According to HSE06, rhombohedral BFMg₂O₃ (R-3c) has a computed E_g of 6.18 eV. According to rev-vdW-DF2, monoclinic Pt₂S₂SeTe (P2₁/m) (at p = 0.5 GPa) has a computed E_g of 0.00 eV. At the DD-r2SCANH level, rhombohedral LiLuS₂ (R-3m) (-3% (0001) biaxial strain) shows a computed E_g of 3.21 eV. At the HSE06 level, La2NiSb (Pnma) (-1% uniaxial strain along [001]) shows a computed E_g of 0.00 eV. At the r2SCAN0 level, trigonal S (P3₂21) (at p = 0.5 GPa) shows a computed E_g of 4.13 eV. Experimentally, S (Fddd) at ambient pressure has a band gap of 2.65 eV (direct). According to HISS, orthorhombic Co₂Pd₃Pt₃ (Fmmm) (remark: not the ground state) has a computed E_g of 0.00 eV. According to HSE12s+SOC, hexagonal AlIrLu (P-62m) (ε_biax = -3.6% in the (0001) plane, all other strains zero) has a computed E_g of 0.00 eV. At the LDA level, orthorhombic Mn₅Ni (Amm2) (+3% uniaxial deformation along [010]) shows a computed E_g of 0.00 eV. At the HSE06 level, orthorhombic CoNi (Pmma) shows a computed E_g of 0.00 eV. At the vdW-DF-cx level, monoclinic C₄H₁₂AuN₂O₆ (C2/c) (in the C₄H₁₂CuN₂O₆ lattice) shows a computed E_g of 0.00 eV. At the HSE06@PBE level, monoclinic AlAsIn₃P₃ (Cm) (+2.4% (010) biaxial strain) shows a computed E_g of 1.17 eV. According to HSE03, monoclinic InPd₈Sn₂ (C2/m) (in the Au₈InSn₂ lattice) has a computed E_g of 0.00 eV. According to r²SCAN, BeCdSnGeP4 (I-4) (on the lattice of BeCdSnSiP4) has a computed E_g of 1.00 eV. At the HSE06 level, monoclinic ReSe₁₀Ta₄ (Cm) shows a computed E_g of 0.00 eV. At the SCAN+rVV10 level, monoclinic GeO₃Zn (P2₁/m) shows a computed E_g of 2.12 eV. At the evGW@r2SCAN level, rhombohedral BiNbO₆Sn₂ (R3) (+3% uniaxial deformation along [11-20]) shows a computed E_g of 3.52 eV. At the r²SCAN level, high-temperature La₂O₆W (-0.75% (001) biaxial strain) shows a computed E_g of 3.31 eV. At the GW (G0W0@HSE06) level, trigonal PtS₈SnTi₂ (P3m1) (-2.4% (0001) biaxial strain) shows a computed E_g of 1.03 eV. At the SCAN level, antiperovskite InLa₃N (+3% (001) biaxial strain) shows a computed E_g of 0.00 eV. At the TPSSh level, triclinic C₁₀H₁₀O₄Se₂ (P-1) (in the C₁₀H₁₀O₄S₂ lattice) shows a computed E_g of 3.53 eV. According to HSE06, monoclinic HfSe₈SnTa₂ (P2/m) has a computed E_g of 0.00 eV. At the PBEsol+DMFT level, PtMo2Te3Se3 (R3) shows a computed E_g of 0.00 eV. According to SCAN, orthorhombic Ag₂CaS₄Si (Pmn2₁) has a computed E_g of 2.26 eV. According to HSE06, cubic BHf₄P₃ (Pm-3m) (at p = 6 GPa) has a computed E_g of 0.00 eV. According to r2SCAN+D3(BJ), hexagonal Nb₂S₆W (P-6m2) (at p = 0.5 GPa) has a computed E_g of 0.00 eV. According to vdW-DF-C09, monoclinic MoPt₂S₆ (C2/m) has a computed E_g of 0.00 eV. According to M11, monoclinic CuGa₂LiS₂Se₂ (C2) has a computed E_g of 7.22 eV. According to HSE03, monoclinic Al₅IrNb₂ (C2/m) has a computed E_g of 0.00 eV. At the HSE06 level, Sr3Zn (P4/mmm) (+3% biaxial strain in the (001) plane, other dimensions held) shows a computed E_g of 0.00 eV. At the TASK level, NaCl (R3m) (+3% biaxial strain in the (11-20) plane) shows a computed E_g of 8.50 eV. In the lab, unstrained NaCl (NaCl structure, Fm-3m) shows a band gap of 8.61 eV. At the B3LYP level, orthorhombic ClI₅Zr₂ (Amm2) shows a computed E_g of 0.94 eV. According to vdW-DF-cx, LuCuO3 (Pm-3m) (on the lattice of LaCuO3) has a computed E_g of 0.00 eV.